Calculated properties

## AlGa2InO6 (space group R3), neutral antisite aluminum on the gallium sublattice (site 1 of 2), 40-atom cell
DFT-PBEsol results
mean outward NN displacement Δr around the defect: -0.052 Å
maximum atomic displacement in the host lattice: 0.063 Å

## Cd2SSe (space group P4/mmm), (110) facet, 11.1 Å film
WC results
remark: doubtful: it includes the strain energy of another functional's geometry
γ_surf: 0.31 J/m^2

## BN (boron nitride) (space group P-6m2), isolated sheet, 1 layer
DFT (LDA) results
E_vac − E_CBM: 1.48 eV
experimental value: BN (cubic, F-43m): electron affinity = -0.3 eV

## SbScSe2Te (space group R3m), isolated sheet, 1 layer
PET-OMAD-S+D3(BJ) (machine-learned potential) results
ΔH_f: -0.76 eV per atom

## GaIn2P3 (space group P3m1), (11-20) facet, 8.1 Å film
DFT-PBEsol results
γ_surf: 0.67 J/m^2

## Fe2P-type GePt2
DFT-PBEsol results
density of states within about 0.2 eV of the Fermi energy: 0.224 states/eV per atom

## low quartz (silica), nitrogen substitutional on oxygen, 1 in 18
DFT-PBEsol results
net μ_spin per cell: 1 Bohr magnetons
maximum spin magnetic moment on a single atom: 0.512 Bohr magnetons

## Cu2Ni (space group Immm), (100) facet, 3.7 Å film
DFT-PBEsol results
γ_surf: 2.23 J/m^2